Computed values

At the r2SCAN+rVV10 level, Ag3Zn (I4/mmm, tetragonal) shows a mean atomic volume of 16 Å³ per atom.
At the DFT-r2SCAN level, shandite-type Ni3In2Se2 ((11-20) in-plane biaxial strain of -1.5%) shows a mean atomic volume of 17 Å³ per atom.
According to HSEsol, TiPt5 (Cmmm, orthorhombic) has a mean atomic volume of 15 Å³ per atom.
According to MACE-MPA-0 (machine-learned potential), Li3Nb3Fe2OsSn3 (Imm2, orthorhombic) has a mean atomic volume of 15 Å³ per atom.